Crystal & Space group & Method & Mean electron effective mass [electron masses] \\
\hline
C7H5P & Pc & rVV10 & 2.13 \\
BSiPN4 & R3, No. 146 & N12 & 1.64 \\